The etch step *HfF3 + HF(g) → *HfF3-F + H (on 1 O) (HF splitting its H-F bond; once the site has reacted with 3 HF) on bare a-HfO<sub>2</sub> (1.19 nm² slab cell) was studied in HSE06-D3(BJ)//r2SCAN+rVV10 (remark: not checked against measurements; a higher saddle may lie on the way; a lower path may exist; one patch of a glass that a learned potential made), where its activation energy E<sub>a</sub>, referenced to the adsorbed state equals 1.36 eV and its transition-state energy vs. reactants at infinite separation equals 0.23 eV.
a free-standing (100) film of 6 cation layers cut from body-centred tetragonal (P42/mnm) GaN (indexed on a 5.5 × 5.5 × 3.2 Å cell, bare) was studied in r2SCAN+rVV10 (remark: not checked against measurements; the k-mesh can miss a band edge), where its ionisation energy I (mean of top and bottom faces) equals 5.84 eV, its χ (mean of both faces) equals 3.61 eV and its computed E<sub>gap</sub> (counting any surface states) equals 2.24 eV.